Calculations on a neutral oxygen monovacancy (site 2 of 4) in Ge<sub>3</sub>PO<sub>4</sub>F<sub>3</sub> [P1, #1] (33-atom supercell, elemental reference states) with GGA-PBEsol yield a ΔE<sub>f</sub> of 4.00 eV.
With HISS, we obtain for Zr<sub>2</sub>N<sub>2</sub>O [I4/mmm, #139] a computed largest gap near E<sub>F</sub> of 3.329 eV and a computed energy of the lowest unoccupied state relative to the highest occupied state of 3.329 eV.
Calculations on Ga<sub>3</sub>PdPt<sub>2</sub>Mg<sub>3</sub> (10-10) [P-62m, #189] (thickness t = 6.0 Å) with r²SCAN yield a ⟨d<sub>NN</sub>⟩ of 2.565 Å, an extent of the slab's atomic coordinates along the surface normal of 4.528 Å and a separation of the closest pair of atoms of 2.492 Å.
Calculations on the (100) surface of GaAlNAs [Pmn21] (5.2 Å film) with GGA-PBEsol yield an E<sub>vac</sub> − E<sub>VBM</sub> of 5.10 eV.
With GGA-PBEsol, we obtain for a nitrogen atom occupying a carbon lattice site in V<sub>3</sub>Zr<sub>3</sub>C [Fd-3m, #227] (sublattice concentration 1/4) an electronic density of states near the Fermi level (within about 0.4 eV) of 1.176 states/eV per atom.
With r²SCAN, we obtain for InSbTe<sub>4</sub> (010) [C2/m, #12] (thickness t = 8.6 Å) an electronic density of states near the Fermi level (within about 0.2 eV) of 0.435 states/eV per atom.
Calculations on CoUSr<sub>2</sub>O<sub>6</sub> [Fm-3m, #225] with PBEsol+U yield a magnetic moment of 0.30 μB/atom.
With rev-vdW-DF2, we obtain for P substituting for Se in Ta2Se [P4/nmm] (1 in 8) an electronic density of states near the Fermi level (within about 0.4 eV) of 0.539 states/eV per atom.